First-principles data

crystal, system, theory, remark, d_min(Ga–N) [Å], longest Ga-N bond distance [Å], Ga–O bond length to the adsorbate [Å]
clean GaN(101̄0) slab, "surface Ga atom (bonded to 3 N, and to O of the adsorbate; level with the adsorbate-free surface's top heavy atom) beside intact adsorbed acetylacetone (enol), coverage = 1.01/nm2", r2SCAN+rVV10, "at best metastable, as a reacted form is lower", 1.86, 1.95, 1.94